{"compound": "amorphous In-Zn oxide (In:Zn = 1:1)", "system": "In atom (neighbours O at 2.08, 2.17, 2.22, 2.34 and 2.36 Å; H at 1.83 Å; nearest metal Zn at 2.91 Å; 1.83 Å from the defect) at interstitial H (charge -1; as H on metal; nearest metals In at 1.8 Å, In at 1.9 Å, Zn at 2.9 Å, Zn at 3.0 Å and Zn at 3.2 Å)", "method": "HSE06 on r2SCAN geometries", "remark": "such values missed their lab check, which had only other elements; a learned potential made the glass; usually not the lowest form at this charge", "¹¹⁵In NQCC (C_Q) [MHz]": -219, "η (EFG)": 0.81}
{"compound": "baddeleyite-type HfO₂", "system": "Sr-for-Hf substitution next to a H interstitial, charge 0, spin 1/2, about C1 symmetry, nucleus: O with 1 O at 2.08 Å and 4 Hf at 2.18 to 2.44 Å, 2.08 Å from the atom with the most spin", "method": "r2SCAN on HSE06 geometries", "remark": "this charge is never the stable one", "¹⁷O quadrupole coupling constant [MHz]": -6.10, "spin-up minus spin-down electron count in the atom's Voronoi cell [electrons]": 0.401}
{"compound": "clean bixbyite Y₂O₃(111)", "system": "reaction YCl3(THF)2* + 3 H* (on O) → Y vacancy holding 3 H + YCl3(THF)2(g) at a top Y atom (originally bonded to 5 O), surface unit cell of 1.94 nm²", "method": "HSE06-D3(BJ)//r2SCAN+rVV10", "remark": "not checked against measurements; a state may be metastable", "desorption energy of the etching product [eV]": 6.17}
{"compound": "hafnon (HfSiO₄)", "system": "Mo interstitial", "method": "DD-RSH-CAM", "remark": "a lower state may be missing; less sure for a partly filled d or f shell; a charge may not be stable; this method missed its lab check", "trap level Et − Ev (+5/+4) [eV]": 2.82, "trap depth Ec − Et (+5/+4) [eV]": 6.08, "trap level Et − Ev (+4/+3) [eV]": 2.93, "trap depth Ec − Et (+4/+3) [eV]": 5.97}
{"compound": "adsorbate-free Ag(111) surface", "system": "ordered monolayer of the carboxylic acid C12H22O2 (R-COOH → RCOO* + ½ H2, R = undec-10-enyl), 4.63 molecules/nm², 1 per cell", "method": "optB88-vdW on rev-vdW-DF2 geometries", "remark": "not checked against measurements", "average reaction energy per adsorbate (uncoated surface and gas as reference, negative = favourable) [eV]": -1.51}
{"compound": "hydroxylated α-Al₂O₃(0001) surface with 5.1 terminal and 5.1 bridging OH groups per nm²", "system": "surface O atom (bonded to 2 H and Al; donating an H bond to O; 0.3 Å below the adsorbate-free surface's top heavy atom) beside intact adsorbed EtOH, at a coverage of 0.73/nm²", "method": "r2SCAN+rVV10", "remark": "a bond of the surface opens", "length of the shortest oxygen–hydrogen bond [Å]": 0.97, "longest O–H bond length [Å]": 1.02, "d(O–Al) [Å]": 1.93, "H···O distance of the donated hydrogen bond [Å]": 1.60}
{"compound": "vacuum-separated Hf₀.₅Zr₀.₅O₂ (100) slab containing 6 cation planes and constructed from the antipolar orthorhombic structure (space group Pbca)", "system": "10.0 × 5.2 × 5.1 Å cell setting, Hf/Zr ordered in alternate layers, 1 O removed per 27 Å² of each surface and 2 Cl added per atom removed", "method": "r2SCAN+rVV10", "remark": "not checked against measurements; the k-mesh can miss a band edge", "χ (bulk CBM, two-surface average) [eV]": 4.52}
{"compound": "bare Rh(111) slab", "system": "C atom (bonded to H, C and Co, and to 2 Rh of the surface) of intact adsorbed dicobalt hexacarbonyl tert-butylacetylene, at a coverage of 1.01/nm²", "method": "PBEsol ΔSCF on r2SCAN+rVV10 geometries", "remark": "not checked against measurements; partly dissociated, with a bond stretched by over 18%; at best metastable, as a reacted form is lower", "core-level C 1s binding-energy shift (relative to C bonded to H, C and 2 Co in gaseous CCTBA, after adding the adsorbate-free surface's work function) [eV]": -0.87}